| Compound | Symmetry | Method | Hole effective mass (harmonic mean over directions) [m₀] |
|---|---|---|---|
| MgCd$_2$ZnS$_4$ | P3m1 | DFT-PBEsol | 0.442 |